gas-phase reaction Al(dmap)Cl2 → Al(CH3)Cl2 + CH3N(CH3)CH2CHO, dmap: 1-dimethylamino-2-propoxide by transition-state theory on r²SCAN-D4//PBE0-D3(BJ) with Lindemann falloff (remark: the same calculation in ωB97M-V missed its lab check on main-group rates; the saddle lies below the separated products) → log10 of the rate constant in s⁻¹ (300 °C, in 100 Pa of N2) -11.3
the reaction MoCl5* → MoCl4* + Cl* on Si-terminated tetragonal MoSi2(112) precovered with 7.3 H per nm², 1.24 nm² cell by RPBE//rev-vdW-DF2 (remark: the surface itself rearranges; the layer rearranges into a higher form than its reference, and a lower one may exist; it binds differently on the clean surface) → energy of the transition state less that on the clean surface, both relative to the gas 1.94 eV
P42/nmc-phase ZrO<sub>2</sub> whose cation sites are 12.5% Nb and whose anion sites are 6.25% N, stress-free, Zr<sub>28</sub>Nb<sub>4</sub>O<sub>60</sub>N<sub>4</sub> SQS supercell, one configuration by r²SCAN+rVV10 → mean Bader charge of Nb 2.72 e, mean Bader charge of Zr 2.69 e, mean Bader charge of O -1.33 e, mean Bader charge of N -1.54 e
densified a-SiO<sub>2</sub>, one CH4 molecule, at rest in the deepest energy well of a single cell, centered 2.45 Å from the closest atom of the undisturbed matrix, with a closest contact of 2.18 Å between H and O by r²SCAN+rVV10 (remark: the glass is a bond-switching model) → harmonic wavenumber of the guest with the glass held still (highest mode) 3250 cm-1, harmonic wavenumber of the guest with the glass held still (2nd highest mode) 3220 cm-1, harmonic wavenumber of the guest with the glass held still (3rd highest mode) 3160 cm-1, harmonic wavenumber of the guest with the glass held still (4th highest mode) 3030 cm-1, harmonic wavenumber of the guest with the glass held still (5th highest mode) 1570 cm-1, harmonic wavenumber of the guest with the glass held still (6th highest mode) 1550 cm-1
SiHCl<sub>3</sub>_ads → SiHCl<sub>2</sub>_ads + Cl_ads on silicon-terminated NiSi<sub>2</sub>(111) by harmonic transition-state theory on r²SCAN+rVV10//rev-vdW-DF2 (remark: the same calculation in rev-vdW-DF2 missed its lab check on barriers) → log10 of the forward rate constant in s⁻¹ (200 °C) 5.6, log10 of the forward rate constant in s⁻¹ (300 °C) 6.8, log10 of the forward rate constant in s⁻¹ (400 °C) 7.6, log10 of the backward rate constant in s⁻¹ (300 °C, per site at unit coverages) -2.1, log10 of the reaction probability per collision from the gas (300 °C) -5.9
cubic Cu (copper) [Fm-3m, No. 225], decohesion at a (111) layer of interstitial hydrogen atoms, 18.09 H atoms/nm² (1 per primitive in-plane cell), charge-neutral supercell, cleaved between atomic layers 2.06 Å apart by r²SCAN (remark: not checked against measurements) → change in the rigid work of separation per H atom (from the pure crystal's) -0.36 eV, peak traction (in rigid separation) 16.1 GPa, relative change in the peak traction (from the pure crystal's) -27.6 %
gas-phase dissociative electron attachment e⁻ + SeH(OtBu) → Se(OtBu) + H⁻ by r²SCAN-D4//ωB97X-D3(BJ) (remark: not checked against measurements) → thermochemical threshold energy at 0 K 2.17 eV
substrate-free Hf<sub>0.5</sub>Zr<sub>0.5</sub>O<sub>2</sub> film 6 cation layers thick, cut parallel to the (100) plane of the non-polar Pbcn crystal, hkl relative to a 4.9 Å × 5.7 Å × 5.2 Å cell, alternating Hf and Zr cation planes, unpassivated by r²SCAN+rVV10 (remark: the same calculation in HSE06 missed its lab check; the k-mesh can miss a band edge) → ionisation energy (from the bulk band edge, mean of both faces) 7.93 eV
Ne–Zn pair (neutral atoms, isolated), lowest state found, referenced to the free atoms by scalar-relativistic ωB97M-V (remark: not checked against measurements) → interaction energy (0.45 Å apart) 807.6 eV, interaction energy (0.5 Å apart) 590.9 eV, interaction energy (0.6 Å apart) 337.5 eV, interaction energy (0.7 Å apart) 205.6 eV, interaction energy (0.8 Å apart) 129.0 eV, interaction energy (0.9 Å apart) 79.25 eV
amorphous indium gallium zinc oxide with an atomic ratio of In:Ga:Zn = 1:1:2, In atom (bonded to 6 O; 3.59 Å from the defect) at interstitial H (charge -1; as H on metal; nearest metals Zn at 1.8 Å, In at 1.9 Å, Zn at 2.9 Å, Ga at 3.0 Å and Zn at 3.2 Å) by LAK on r²SCAN geometries (remark: such values missed their lab check, which had only other elements; a learned potential made the glass; usually not the lowest form at this charge) → quadrupole coupling C_Q of ¹¹⁵In -122 MHz
P42/nmc tetragonal Hf<sub>0.5</sub>Zr<sub>0.5</sub>O<sub>2</sub>:N (6.25% of anion sites) with charge-compensating V_O (3.12% of O sites), stress-free, Hf<sub>16</sub>Zr<sub>16</sub>O<sub>58</sub>N<sub>4</sub> SQS supercell, one configuration by HSE06 on r²SCAN+rVV10 geometries (remark: the same calculation in r2SCAN+rVV10 missed its lab check) → energy relative to the polar Pca21 phase 11.6 meV per formula unit
amorphous InGaO_x (In/Ga = 3/1), In atom (bonded to 6 O at 2.05 to 2.44 Å), defect-free, melt-quenched sample 1 by r²SCAN with semicore states (remark: such values missed their lab check, which had only other elements; a learned potential made the glass) → quadrupole coupling C_Q of ¹¹⁵In -308 MHz